DFT results

Rb2B2Se7 (C2/c); r2SCAN+rVV10 (remark: without LO-TO splitting); maximum zone-center phonon frequency (no LO-TO splitting): 662 cm⁻¹